DFT results

ordered Cd0.75Hg0.25S [R3m] by DFT (PBEsol) -> lowest zone-centre optic mode frequency (negative when imaginary) 24.91 cm⁻¹, κ_L (⊥ c, 300 K) 3.664 W/m·K
K3Ta2NbO9 (potassium tantalum niobium oxide) [P-3m1] by DFT (PBEsol) -> lowest zone-centre optic mode frequency (negative when imaginary) -89.39 cm⁻¹, ⟨ε_∞⟩ 5.766, polarization-averaged long-wavelength refractive index 2.401, extraordinary minus ordinary refractive index -0.001
intermetallic Ni4Ag [R-3m] by r2SCAN meta-GGA -> lowest zone-centre optic mode frequency (negative when imaginary) 62.28 cm⁻¹
ordered LiIn0.5Ga0.5O2 [I-4] by PET-OMat-S+D3(BJ) (machine-learned potential) -> lowest zone-centre optic mode frequency (negative when imaginary) 152.6 cm⁻¹
CaMg5As4 [P-3m1] by DFT-LDA -> lowest zone-centre optic mode frequency (negative when imaginary) 66.13 cm⁻¹
NaBaSrO6I [R3] by DFT (PBEsol) -> lowest zone-centre optic mode frequency (negative when imaginary) 73.99 cm⁻¹, ⟨ε_∞⟩ 3.073, polarization-averaged long-wavelength refractive index 1.753, extraordinary minus ordinary refractive index -0.061
intermetallic CuPt4 [I4/m], +1.6% biaxial strain in the (001) plane by HSE06 hybrid DFT -> lowest zone-centre optic mode frequency (negative when imaginary) 104.4 cm⁻¹
Be2HgSSe2 [Cmc21] by PBE0 -> lowest zone-centre optic mode frequency (negative when imaginary) 44.55 cm⁻¹
Sc2S3 (scandium sulfide) [C2/m] by DFT (PBEsol) -> lowest zone-centre optic mode frequency (negative when imaginary) 129.4 cm⁻¹, average κ_L at 300 K 5.622 W/m·K, orientation-averaged phonon thermal conductivity at 300 K for isotopically pure material 5.639 W/m·K
intermetallic Y3NiAl5 [P-62m] by SevenNet-0 (machine-learned potential) -> lowest zone-centre optic mode frequency (negative when imaginary) 94.30 cm⁻¹
AuGaSe2 (gold gallium selenide) [I-42d], on the lattice of AgGaSe2 by r2SCAN meta-GGA -> lowest zone-centre optic mode frequency (negative when imaginary) -27.73 cm⁻¹
K2CaCdSb2 (potassium calcium cadmium antimonide) [P-4m2] by r2SCAN meta-GGA -> lowest zone-centre optic mode frequency (negative when imaginary) 71.92 cm⁻¹, average κ_L at 300 K 1.528 W/m·K, κ_L (⊥ c, 300 K) 1.830 W/m·K, lattice contribution to the c-axis thermal conductivity at 300 K 0.924 W/m·K, orientation-averaged phonon thermal conductivity at 300 K for isotopically pure material 1.539 W/m·K
Ba2CoGa [R3m], +0.5% uniaxial strain along [11-20] by PET-OMat-S (machine-learned potential) -> lowest zone-centre optic mode frequency (negative when imaginary) 42.15 cm⁻¹
Cu5Si [R32] by MACE-MPA-0 (machine-learned potential) -> lowest zone-centre optic mode frequency (negative when imaginary) 97.37 cm⁻¹
intermetallic HfPdCuSn [F-43m] by DFT (PBEsol) -> lowest zone-centre optic mode frequency (negative when imaginary) 112.7 cm⁻¹
ordered Cs0.2K0.4Rb0.4F [C2/m], -2% uniaxial strain along [001] by DFT (PBEsol) -> lowest zone-centre optic mode frequency (negative when imaginary) 49.14 cm⁻¹, ⟨ε_∞⟩ 2.181, polarization-averaged long-wavelength refractive index 1.477